[HSE06] monoclinic HfO2 [P21/c, no. 14], substitutional N on the O site, 3-fold Hf-coordinated O site, mean distance 2.08 Å, total magnetic moment 1 μB for q = +4 and 0 μB for q = +3, metastable configuration for q = +3 (remark: it has rearranged away from the named sites; one charge is never the lowest (negative U); other motions may carry the capture; such barriers missed their lab check, and real ones can be far lower): Marcus electron-capture barrier, q = +4 = 0.73 eV
[r2SCAN] diamond cubic Si [Fd-3m], vacancy of Si next to interstitial Cl, net spin 0 μB at charge +1 and 1 μB at charge 0 (remark: may be a broken-symmetry spin state; such barriers missed their lab check, and real ones can be far lower): Marcus activation energy for hole capture by the defect in charge state 0 = 0.34 eV
[r2SCAN] Ga1 N1, Mo in an interstitial position, spin-polarized, total moment 2 μB at charge state +4 and 3 μB at charge state +3, not the lowest-energy structure but a metastable one at charge state +4 (remark: one charge would lose its carrier to a band; such barriers missed their lab check, and real ones can be far lower): Marcus electron-capture barrier, q = +4 = 1.03 eV, height of the crossing point above the initial-state minimum in the configuration coordinate diagram, hole capture at q = +3 = 0.23 eV, Marcus activation energy for hole capture by the defect in charge state +3 = 0.22 eV
[r2SCAN] β-Si3N4 [P63/m], Ge on N's site, on the N site with 3 Si neighbours at a mean 1.73 Å, net spin 1 μB at charge +2 and 0 μB at charge +1 (remark: one charge is never the lowest (negative U); one charge would lose its carrier to a band; from an extrapolated curve; such barriers missed their lab check, and real ones can be far lower): Marcus activation energy for hole capture by the defect in charge state +1 = 0.29 eV